Formula & Symmetry & Theory & Remark & ΔH_f [eV per atom] \\
\hline
Mg3Ag3Zn2 & Immm & vdW-DF-C09 & doubtful: it includes the strain energy of another functional's geometry & -0.16 \\
monoclinic Sr6AsP2At3 & C2/m & PBEsol & - & -1.42 \\